Within r²SCAN, Sc4GeSiC (Cmcm) is found to have an absorption of a small sphere in water (400 to 700 nm) of 14 μm²/μm³ and an absorption of a small sphere in water (700 to 1350 nm) of 4.2 μm²/μm³.

Within HSE, triclinic KNi3AlSi3O12H2 (P1) is found to have a theoretical least direct gap of 4.56 eV.

Within r2SCAN+rVV10, monoclinic VMnTe3 (P2_1/m) is found to have a states at Fermi level with spin-orbit coupling of 0.37 per eV per atom.

Within r2SCAN+rVV10, monoclinic C12H15Cl2NO2S (Cc) is found to have a quadrupole coupling size (S) of 3.78 MHz and a highest NQR line (S) of 2.01 MHz.